With MACE-MPA-0 (machine-learned potential), we obtain for intermetallic MgLa$_{3}$ [Pm$\bar{3}$m, cubic] a cell volume per atom of 34.0 Å³ per atom.
With PET-OMat-S (machine-learned potential), we obtain for intermetallic Fe$_{7}$Co$_{6}$Ni [P2/m, monoclinic] (under biaxial strain of -1% in the (001) plane) a cell volume per atom of 11.4 Å³ per atom.